Computed values

When monoclinic HgSn₃Pb₂Se₆ (Cm, No. 8) (on the lattice of Pb2Sn3HgS6) is calculated with DFT-HSE06, the theoretical VBM–CBM gap is 0.18 eV.